PBEsol+DMFT gives MoGe₂C₃ (P3m1, no. 156) a largest lasting moment of a d shell in the paramagnet of 0.164 μB, a largest instantaneous moment of a d shell of 1.762 μB and a mass enhancement of the quasiparticles of 1.160.
PBEsol+DMFT gives IrCo₄ (R3̄m, no. 166) a largest lasting moment of a d shell in the paramagnet of 0.914 μB, a largest instantaneous moment of a d shell of 1.674 μB and a mass enhancement of the quasiparticles of 2.244.
PBEsol+DMFT predicts that V₄N₂AsSb (P6̄m2, no. 187) (constrained to the Ti₄N₂AsSb lattice) has a largest lasting moment of a d shell in the paramagnet of 0.534 μB, a largest instantaneous moment of a d shell of 1.909 μB and a mass enhancement of the quasiparticles of 1.498.
PBEsol+DMFT gives Mo2Si (I4/mcm) (+3.6% shear strain between [100] and [001]) a largest lasting moment of a d shell in the paramagnet of 0.135 μB, a largest instantaneous moment of a d shell of 1.764 μB and a mass enhancement of the quasiparticles of 1.117.
PBEsol+DMFT gives Ta₃RhPt₂ (P4/mmm, no. 123) a largest lasting moment of a d shell in the paramagnet of 0.033 μB, a largest instantaneous moment of a d shell of 1.262 μB and a mass enhancement of the quasiparticles of 1.011.
PBEsol+DMFT gives FePd (I41/amd) (+1% biaxial strain in the (001) plane) a largest lasting moment of a d shell in the paramagnet of 2.772 μB and a largest instantaneous moment of a d shell of 2.911 μB.
PBEsol+DMFT gives FeCo₂Rh (I4̄m2, no. 119) (4 GPa) a largest lasting moment of a d shell in the paramagnet of 2.052 μB and a largest instantaneous moment of a d shell of 2.525 μB.
PBEsol+DMFT gives ZnRuAs (P4/nmm, no. 129) a largest lasting moment of a d shell in the paramagnet of 0.070 μB, a largest instantaneous moment of a d shell of 1.427 μB and a mass enhancement of the quasiparticles of 1.086.
PBEsol+DMFT predicts that anti-NiAs-type MoH has a largest lasting moment of a d shell in the paramagnet of 0.068 μB, a largest instantaneous moment of a d shell of 1.760 μB and a mass enhancement of the quasiparticles of 1.123.
PBEsol+DMFT gives AlB2-type TiB₂ (P6/mmm, no. 191) a largest lasting moment of a d shell in the paramagnet of 0.053 μB, a largest instantaneous moment of a d shell of 1.552 μB and a mass enhancement of the quasiparticles of 1.085.
PBEsol+DMFT gives Ti₂Co (I4/mcm, no. 140) (constrained to the Zr₂Co lattice) a largest lasting moment of a d shell in the paramagnet of 0.297 μB, a largest instantaneous moment of a d shell of 1.681 μB and a mass enhancement of the quasiparticles of 1.363.
PBEsol+DMFT gives CaCuRuGe₂ (I4̄m2, no. 119) a largest lasting moment of a d shell in the paramagnet of 0.138 μB, a largest instantaneous moment of a d shell of 1.444 μB and a mass enhancement of the quasiparticles of 1.107.
PBEsol+DMFT predicts that Mn₃Pt (Pm3̄m, no. 221) has a largest lasting moment of a d shell in the paramagnet of 1.376 μB, a largest instantaneous moment of a d shell of 2.453 μB and a mass enhancement of the quasiparticles of 3.000.
PBEsol+DMFT gives MnCuZn₆ (P4/mmm, no. 123) (biaxial ε∥ = -1%, (001) plane) a largest lasting moment of a d shell in the paramagnet of 2.789 μB and a largest instantaneous moment of a d shell of 3.048 μB.
PBEsol+DMFT predicts that FeCo3Cu2 (P2/m) has a largest lasting moment of a d shell in the paramagnet of 1.841 μB and a largest instantaneous moment of a d shell of 2.375 μB.
PBEsol+DMFT predicts that Cu3Au-type TiIr₃ (2 GPa) has a largest lasting moment of a d shell in the paramagnet of 0.000 μB, a largest instantaneous moment of a d shell of 1.566 μB and a mass enhancement of the quasiparticles of 1.014.
PBEsol+DMFT gives Ti₃FeRh₂ (P4/mmm, no. 123) a largest lasting moment of a d shell in the paramagnet of 0.253 μB, a largest instantaneous moment of a d shell of 1.710 μB and a mass enhancement of the quasiparticles of 1.229.
PBEsol+DMFT predicts that La2Ir2Pd (C2/m) has a largest lasting moment of a d shell in the paramagnet of 0.036 μB, a largest instantaneous moment of a d shell of 0.775 μB and a mass enhancement of the quasiparticles of 1.010.
PBEsol+DMFT gives W₃Cr₅ (P4/mmm, no. 123) a largest lasting moment of a d shell in the paramagnet of 0.164 μB, a largest instantaneous moment of a d shell of 1.902 μB and a mass enhancement of the quasiparticles of 1.177.
PBEsol+DMFT gives Ta₃Nb₃CN₂ (P3m1, no. 156) a largest lasting moment of a d shell in the paramagnet of 0.046 μB, a largest instantaneous moment of a d shell of 1.688 μB and a mass enhancement of the quasiparticles of 1.050.
PBEsol+DMFT predicts that K₂Ag₂TiSe₄ (C222, no. 21) has a largest lasting moment of a d shell in the paramagnet of 0.056 μB and a largest instantaneous moment of a d shell of 1.518 μB.
PBEsol+DMFT predicts that V3MoS5Se3 (P3m1) (on the lattice of W3MoS5Se3) has a largest lasting moment of a d shell in the paramagnet of 0.518 μB, a largest instantaneous moment of a d shell of 1.837 μB and a mass enhancement of the quasiparticles of 1.510.
PBEsol+DMFT predicts that 2H-NbSe₂ (P6₃/mmc, no. 194) (biaxial ε∥ = +4.5%, (0001) plane) has a largest lasting moment of a d shell in the paramagnet of 0.367 μB, a largest instantaneous moment of a d shell of 1.722 μB and a mass enhancement of the quasiparticles of 1.275.
PBEsol+DMFT predicts that TiS₂ (P4₂/mnm, no. 136) (6 GPa) has a largest lasting moment of a d shell in the paramagnet of 0.000 μB, a largest instantaneous moment of a d shell of 1.472 μB and a mass enhancement of the quasiparticles of 1.083.